First-principles data

| Compound | Space group | Case | Functional | Remark | Result |
|---|---|---|---|---|---|
| RuCoAl2 | Fm-3m | Cu substitutional on Ru (Cu_Ru), 1 of 8 replaced | r²SCAN | - | DOS within ~0.4 eV of E_F 0.334 states/eV per atom |
| Pd3IrCo6 | Pm | - | GGA-PBEsol | - | DOS within ~0.4 eV of E_F 1.129 states/eV per atom; spin polarization ratio near the Fermi energy -52.22 %; largest atomic spin magnetic moment 1.900 Bohr magnetons; ΔH_mix relative to Ir2Co3 (R-3m) and Pd2Co3 (R-3m) 14.65 meV atom⁻¹ |
| Ta6CN2 | P-31m | - | GGA-PBE | - | DOS within ~0.4 eV of E_F 0.329 states/eV per atom |
| NbMo3Se8 | P-6m2 | - | LDA | - | DOS within ~0.4 eV of E_F 0.222 states/eV per atom |
| RbCd4As3 | R-3m | - | GGA-PBEsol | - | DOS within ~0.4 eV of E_F 0.081 states/eV per atom |
| TiWTe3S | - | 2D sheet | r²SCAN | - | DOS within ~0.4 eV of E_F 0.457 states/eV per atom |
| WN | P63mc | - | GGA-PBEsol | - | DOS within ~0.4 eV of E_F 0.657 states/eV per atom |
| MnNi3Al4 | P4/mmm | - | GGA-PBEsol | - | DOS within ~0.4 eV of E_F 0.472 states/eV per atom; spin polarization ratio near the Fermi energy -13.94 %; Hill-averaged shear modulus G_H 84.17 GPa; VRH-averaged elastic modulus E 215.7 GPa; stiffness matrix element C11 250.6 GPa; stiffness matrix element C12 119.1 GPa |
| Ni4SiGe3 | Pm | Al substitutional on Ge (Al_Ge) (site 3 of 3), doped with 8.33% aluminum | GGA-PBE | - | DOS within ~0.4 eV of E_F 0.316 states/eV per atom |
| Zr2Ta5C7 | P-1 | neutral missing C atom (V_C) (site 3 of 4), 28-atom host supercell | r²SCAN | - | DOS within ~0.4 eV of E_F 0.278 states/eV per atom |
| TaWMo2 | P2/m | - | r²SCAN | - | DOS within ~0.4 eV of E_F 0.427 states/eV per atom |
| SnSi4Ge5 | Cm | neutral Ge vacancy (site 2 of 5), 30-atom cell | GGA-PBEsol | - | DOS within ~0.4 eV of E_F 0.207 states/eV per atom |
| RuNiGe4 | R-3m | neutral Ru vacancy, 24-atom cell | GGA-PBEsol | - | DOS within ~0.4 eV of E_F 0.475 states/eV per atom |
| WMoTe4 | Pm | neutral missing W atom (V_W) (site 1 of 2), 24-atom host supercell | rVV10 | - | DOS within ~0.4 eV of E_F 0.502 states/eV per atom |
| TaNb2CN2 | Imm2 | Hf substitutional on Nb (Hf_Nb) (site 2 of 2), (001) biaxial strain ε_∥ = +1.5% (ordered-cell indexing), 25% Hf | GGA-PBEsol | - | DOS within ~0.4 eV of E_F 0.379 states/eV per atom |
| LiPt2 | Fd-3m | - | GGA-PBE | doubtful | DOS within ~0.4 eV of E_F 0.394 states/eV per atom |
| VCuO4 | Imma | Cr substituting for V, 16.7% Cr | rev-vdW-DF2 | doubtful | DOS within ~0.4 eV of E_F 0.341 states/eV per atom |
| Pt2Ni2SiGe3 | Pm | - | r²SCAN | - | DOS within ~0.4 eV of E_F 0.318 states/eV per atom |
| NbV3O8 | Cmmm | neutral missing O atom (Va_O) (site 2 of 3), 24-atom host supercell | r²SCAN+rVV10 | - | DOS within ~0.4 eV of E_F 0.296 states/eV per atom; spin polarization ratio near the Fermi energy 98.53 %; net magnetic moment of the simulation cell (spin only) 10 Bohr magnetons; largest atomic spin magnetic moment 1.356 Bohr magnetons |
| NbMo3S8 | Pmm2 | Bi substitutional on Mo (Bi_Mo) (site 1 of 3), 1 of 6 replaced | GFN1-xTB (tight binding) | doubtful: it relaxed to a cell whose proportions differ from the given one's by over 8% | DOS within ~0.4 eV of E_F 0.523 states/eV per atom |
| MgAg | P4/mmm | Cd substitutional on Ag (Cd_Ag), +1.5% (001) epitaxial strain, dopant fraction 1/16 | optB88-vdW | - | DOS within ~0.4 eV of E_F 0.299 states/eV per atom |
| MgCu2 | Fd-3m | neutral O in an interstitial position (O_i), 24-atom host supercell | GGA-PBEsol | - | DOS within ~0.4 eV of E_F 0.321 states/eV per atom |
| Hf4CN3 | Pm-3m | neutral N-on-C antisite defect (N_C), 32-atom host supercell | AM05 | - | DOS within ~0.4 eV of E_F 0.284 states/eV per atom |
| SrAuSi3 | I4mm | Ag substitutional on Au (Ag_Au), 1 of 5 replaced | revPBE | - | DOS within ~0.4 eV of E_F 0.285 states/eV per atom |